formula & symmetry & system & theory & remark & result \\
\hline
breaking of the Ge-H bond by aqueous HF₂⁻ in germanium modeled as the cluster Ge(GeH₃)F₂-H & - & 1 M etchant, 3 more waters treated explicitly, associative channel & ωB97M-V/SMD//B3LYP-D4 & this method missed its lab check; ωB97M-V's barriers for Ge and SiGe are far above those from measured etch rates & gas-phase electronic term ΔE‡_gas of the Gibbs energy of activation at 25 °C 6.0 kJ mol⁻¹; ΔΔG‡_solv (continuum model, 25 °C) 41.9 kJ mol⁻¹; zero-point component ΔE_ZPE of the Gibbs activation energy at 25 °C 3.7 kJ mol⁻¹; thermal enthalpy component of the free energy barrier at 25 °C -0.9 kJ mol⁻¹; −TΔS contribution to ΔG‡ at 25 °C 57.7 kJ mol⁻¹ \\
(0001) surface of β-Si₃N₄ with NH₂ and NH coverages of 6.0 and 6.0 nm⁻² & - & surface N atom (bonded to 2 H and Si, and to Zr of the adsorbate; donating an H bond to N; 0.1 Å above the adsorbate-free surface's top heavy atom; one of 3 alike) beside the adsorbed product of the step N-ZrCl3* + NH3 → N-ZrCl2(NH2)* + HCl (earlier: ZrCl4 binds at N-H and loses Cl as HCl), surface coverage 0.67 nm⁻² & r²SCAN+rVV10 & the product may have lower forms & d_N-H 1.01 Å; d_N-Si 1.74 Å; surface–adsorbate N–Zr bond length 2.46 Å; H-to-acceptor separation in the H bond donated to nitrogen 2.29 Å \\
gaseous RhBr(CO)2⁺ & - & doublet, cation of: bromodicarbonylrhodium & ωB97X-D3(BJ) & - & Rh–Br distance 2.300 Å; length of the shortest bond between central Rh and ligand C 1.861 Å; max. central atom-ligand distance d(Rh-C) 2.018 Å; min ∠Br-Rh-C 89 degrees; largest bromine–rhodium–carbon bond angle 160 degrees; θ(C–Rh–C) 94 degrees \\
the gas-phase reaction CH3C(O)OH + Si(CH3)(OSiH3)3 → CH4 + Si(OSiH3)3(OC(O)(CH3)) & - & second reactant: a molecular model of a methyl; surface modeled: a low-k organosilicate & PBE0-D3(BJ)//ωB97X-D3(BJ) & not checked against measurements & 298 K reaction enthalpy -98.2 kJ mol⁻¹ \\
polycrystalline NiSi line of MnP type with a 1 nm non-conducting liner & - & aspect ratio of 2, T = 295 K, totally diffuse walls, grain length matching line width & r²SCAN + a Boltzmann-Landauer line model & not checked against measurements; some of the line model's inputs missed their lab checks; the grain boundaries' resistance may not be converged; the grain boundaries' resistance may depend on the cell & unit-length resistance of the line at a trench width of 8 nm 6600 Ω/μm; unit-length resistance of the line at a trench width of 10 nm 3090 Ω/μm; unit-length resistance of the line at a trench width of 15 nm 860 Ω/μm; unit-length resistance of the line at a trench width of 20 nm 369 Ω/μm; unit-length resistance of the line at a trench width of 50 nm 32.2 Ω/μm; unit-length resistance of the line at a trench width of 12 nm 1710 Ω/μm \\
reaction Ru(dmbd)* + O* → Ru* + CH3C(CH2)C(CH3)CH2O* on Ru(10-15) & - & dmbd: 2,3-dimethylbutadiene & rev-vdW-DF2 & this method missed its lab check; the saddle is only one stage's, and another may be higher; DFT didn't follow the whole path & E_act vs. separately adsorbed reactants 2.30 eV \\
CH₃CHO adsorbed on the Co/Si-terminated CoSi₂(110) surface & - & - & detailed balance with unit sticking on optB88-vdW//rev-vdW-DF2 & the same calculation in rev-vdW-DF2 missed its lab check on binding energies & log10 k_des (s⁻¹) at 200 °C -0.7; log10 k_des (s⁻¹) at 300 °C 2.5; log10 k_des (s⁻¹) at 400 °C 4.7 \\
ferroelectric orthorhombic hafnium oxide & - & aluminum incorporated on the hafnium sublattice, charge +1, spin 1, about C1 symmetry, nucleus: O with 3 Hf at 2.02 to 2.20 Å, 2.65 Å from the atom with the most spin & PBEsol on HSE06 geometries & a lower, rearranged state exists; the electron may be partly the host's own & ¹⁷O Fermi contact term -3.02 MHz; electron–nuclear dipolar coupling constant T for ¹⁷O (A∥ = A_iso + 2T) -6.35 MHz; oxygen-17 quadrupole coupling constant (QCC) 1.63 MHz; net unpaired spin inside the atomic Voronoi polyhedron 0.086 electrons \\
complex of one oxygen vacancy and one added fluorine atom near the boundary between an amorphous Al₂O₃ film and bixbyite-phase In₂O₃(001) & - & site in bixbyite In₂O₃, depth 4.7 Å, origin at interface 1 & r2SCAN & one site in one model; shallow levels aren't counted & thermodynamically stable charge state for all Fermi levels in the gap of bixbyite In₂O₃ 1 e \\
the reaction Al(CH3CH(CH2)CH3)2(Cp)* → Al(CH3CH(CH2)CH3)(Cp)* + CH3CH(CH2)CH3* on Al-terminated Al3Ti(110) & - & - & optB88-vdW//rev-vdW-DF2 & this method puts whole depositions too far uphill & energy change of the surface reaction, each species adsorbed on its own -0.63 eV \\
Sc-doped wurtzite AlN with Sc on 41.7% of cation sites, filling adjacent (0001) planes one after another & - & fully relaxed Al₂₈Sc₂₀N₄₈ supercell & HSE06 on r²SCAN+rVV10 geometries & this method missed its lab check & calculated energy gap (counting any defect levels) 4.54 eV \\
zinc-blende silicon carbide & - & hydrogen interstitial defect neighboring a vacant silicon site, 3C polytype, charge -1, spin 1, about C3v symmetry, nucleus: C with 4 Si at 1.87 to 1.91 Å, 2.97 Å from the atom with the most spin, mean of 3 alike & HSE06 & - & isotropic ¹³C hyperfine coupling constant 5.12 MHz; dipolar ¹³C hyperfine coupling constant T (A∥ = a_iso + 2T) 1.38 MHz; net unpaired spin inside the atomic Voronoi polyhedron 0.024 electrons; s-projected spin magnetization within the atom's PAW sphere 0.002 electrons; site-projected net spin of p character (PAW sphere) 0.013 electrons \\
gas-phase oxidative addition Rh(hfac)(CO) + SiH4 → RhH(SiH3)(hfac)(CO) & - & hfac: hexafluoroacetylacetonate & ωB97X-D3(BJ) & - & Hirshfeld atomic charge q(Rh) in the product 0.28 e \\
clean W(110) & - & reaction [C6H13S]* + HfCp(NMe2)3 → NMe2* + [C6H13S]Hf(C5H5)(NMe2)2 (HfCp(NMe2)3 = (cyclopentadienyl)tris(dimethylamido)hafnium) at a full inhibitor layer of hexanethiol (bound by HexSH → C6H13S* + ½ H2; 6.1 per nm²), 10 Pa gas pressure, 1.48 nm² cell & transition-state theory on optB88-vdW//r²SCAN+rVV10 & not checked against measurements; from a constrained structure, not a true saddle; with estimated vibrations & lg(k/s⁻¹) for the reaction starting from the adsorbed state, 250 °C -131.7 \\
the reaction H2* → 2 H* on Mo(110) precovered with 2.7 CH2CHCH2 per nm² & - & 1.12 nm² cell & harmonic transition-state theory on optB88-vdW//rev-vdW-DF2 & the same calculation in rev-vdW-DF2 missed its lab check on clean surfaces' barriers & 200 °C forward rate constant, log10(k/s⁻¹) 13.0; 300 °C forward rate constant, log10(k/s⁻¹) 13.1; 400 °C forward rate constant, log10(k/s⁻¹) 13.0; log10 of the reverse rate constant in s⁻¹ at 300 °C, per site at unit coverages 4.9; log10 of the reactive sticking coefficient at 300 °C, neglecting site blocking by the layer 0.0 \\
ZnF2(110) with one added ZnF2 unit & - & reaction Zn* + 2 F* + Hhfac(g) → ZnF(hfac)(g) + HF(g) at the added Zn atom (originally bonded to 5 F), 1.65 nm² cell & r²SCAN+rVV10 & this method missed its lab check on which materials etch & overall reaction energy per atom removed 2.04 eV \\
gaseous Al(OAc)3 & - & name: tris(acetato)aluminium & ωB97M-V without VV10//ωB97X-D3(BJ) & not checked against measurements & isotropic static electronic polarizability 15.6 Å^3 \\
fully oxygen-covered TiN(111), with the O adatoms extending the N sublattice and a third of them carrying H & - & N atom (in C6H16N, which has no bond to the surface; bonded to H and 3 C; donating an H bond to O) of reacted NEt3 (turned into C6H16N (with H from the slab, with no bond to the surface)), surface coverage 1.08 nm⁻² & PBEsol ΔSCF on r²SCAN+rVV10 geometries & not checked against measurements; an idealized termination; other products may be lower; the hole is probably overscreened in this small cell; a charge-transfer final state, so the main line may lie higher & core-level N 1s binding-energy shift (relative to N bonded to 3 C in gaseous NEt3, after adding the adsorbate-free surface's work function) 1.93 eV \\
neutral Ti atom interacting with a neutral Te atom in vacuum & - & lowest state identified, atoms colliding head-on, vs. initial relative kinetic energy & scalar-relativistic r²SCAN & not checked against measurements; r2SCAN's free Ti atom has a configuration that isn't the lowest in CCSD(T) & classical turning point at 1 eV 1.891 Å; classical turning point at 3 eV 1.821 Å; classical turning point at 10 eV 1.660 Å; classical turning point at 30 eV 1.430 Å; classical turning point at 100 eV 1.137 Å \\
gas-phase ligand exchange RhCp(CO)2 + AlH3 → RhH(CO)2 + AlH2Cp & - & - & transition-state theory with Eckart tunneling on PBE0-D3(BJ)//ωB97X-D3(BJ) & not checked against measurements; in ωB97M-V at 300 °C it's limited by the products' separation, so only an upper bound; part of the path wasn't followed, so the barrier may be higher; overstated, as the saddle lies below the reactants & log10 k_HPL at 100 °C (k in cm³/molecule/s) -19.3; log10 k_HPL at 200 °C (k in cm³/molecule/s) -16.7; log10 k_HPL at 300 °C (k in cm³/molecule/s) -15.0; log10 k_HPL at 400 °C (k in cm³/molecule/s) -14.0 \\
aqueous-phase reaction of HF with SiH₂(SiH₃)-SiH₃ (Si cluster model) that breaks the Si-Si bond & - & no further explicit waters, etchant at 1 mol/L, direct path with no adduct & ωB97M-V/C-PCM//B3LYP-D4 & this method missed its lab check; the change with temperature is unreliable & common logarithm of the transition-state theory (TST) rate per bond per second in 1 molar etchant at 80 °C -16.3 \\
elementary step CH₃NH₂* + * → CH₂NH₂* + H* on Cu(111) & - & - & RPBE//rev-vdW-DF2 & - & transition-state energy relative to the adsorbed reactant 1.52 eV; TS energy vs. gas-phase reactant 1.32 eV \\
bixbyite indium oxide & - & carbon incorporated on the oxygen sublattice neighboring carbon incorporated on the oxygen sublattice, charge state +2, C2 symmetry & r2SCAN & - & C-C bond distance at the defect site 1.256 Å; total spin magnetic moment 0 μB \\
amorphous In-Ga-O with In:Ga = 1:1 & - & O atom (bonded to 1 In and 2 Ga; 2.67 Å from the defect) at interstitial H (charge -1; as H on metal; nearest metals Ga at 1.6 Å, In at 1.9 Å, Ga at 2.7 Å, In at 2.9 Å and Ga at 3.0 Å) & HSE06 on r²SCAN geometries & such values missed their lab check; a learned potential made the glass; usually not the lowest form at this charge & C_Q (e²qQ/h) of ¹⁷O 4.71 MHz \\
(-111)-oriented monoclinic ZrO₂ after surface hydroxylation (4.5 × 10¹⁴ OH/cm² in bridging sites) & - & Cl atom (bonded to Zr of the surface) of reacted Cl2 (split into Cl (on Zr) and ClHO (with OH from the slab, on Zr)), surface coverage 0.75 nm⁻² & r²SCAN ΔSCF on r²SCAN+rVV10 geometries & its lab check passed, but had no case like this; other products may be lower & Cl 2p3/2 BE (vs. E_vac of the adsorbate-free surface, one-point calibration to experiment) 202.60 eV \\
CH₃C adsorbate on Mo₃Si(110), Si-terminated & - & - & RPBE//rev-vdW-DF2 & the same calculation in rev-vdW-DF2 missed its lab check & formation energy relative to CH₄(g) and H₂(g) 2.43 eV \\
atomic F adsorbed on clean Si(100)-p(2×2) with buckled dimers & - & coverage of 0.85 nm⁻² & r²SCAN+rVV10 & - & surface preparation energy (distortion to the adsorption geometry) 0.39 eV; ΔE_int of the deformed adsorbate and slab -6.06 eV; adsorption energy contribution from nonlocal vdW correlation -0.04 eV; zero-point energy change upon adsorption (ΔZPE) 0.06 eV; highest harmonic wavenumber of the adsorbate 845 cm⁻¹ \\
beta-gallium oxide & C2/m, no. 12 & hydrogen interstitial defect neighboring hafnium incorporated on the gallium sublattice, charge 0, at a 6-fold site of Ga, Cs symmetry, local vibrational mode: the highest of 3 & PBEsol at r²SCAN's lattice & - & harmonic wavenumber for a supercell of 80 lattice sites with single-k-point sampling 1465 cm⁻¹ \\
elementary step *ScCl₃ + *Al → *ScCl₂ + *AlCl on the Al–Sc-terminated (111) surface of Al₃Sc & - & - & optB88-vdW//rev-vdW-DF2 & this method puts whole depositions too far uphill & energy change of the surface reaction, each species adsorbed on its own 0.78 eV \\
gaseous RuOBr3⁺ & - & cation of: tribromooxoruthenium & ωB97M-V//ωB97X-D3(BJ) & - & spin degeneracy of the electronic ground state 3 \\
gaseous tris(N,N'-diisopropylformamidinato)indium (In(iPr-fmd)3) & - & In atom (bonded to 6 N), one molecule in free space & r²SCAN ΔSCF on r²SCAN+rVV10 geometries & its lab check passed, but lacked some of these elements; its calibration, in a metal, may not carry over & E_B(In 3d5/2) (E_vac = 0, calibrated to one experimental line) 449.21 eV \\
the second transition state in the aqueous cleavage of the Ga-N bond of Ga(OH)2(H2O)-NHGa(OH)2(H2O) (a cluster model of GaN) by acetic acid & - & 3 further explicit waters, etchant at 1 mol/L, a path on which the metal first binds the new group; at this point: Ga-N breaks & B3LYP-D4/C-PCM & - & length of the Ga–N bond to the leaving group 3.013 Å; modulus of the imaginary frequency ω_i 95 cm⁻¹ \\